First-principles data

crystal, space group, system, theory, volume [Å³/atom]
Pt5S8Se2, P-3m1, +3% uniaxial strain along [1-100], rev-vdW-DF2, 19